Simulation summary

Calculations on Sc$_{2}$AsSb (space group R-3m, rhombohedral) with revTPSS yield a theoretical electronic band gap of 0.0 eV.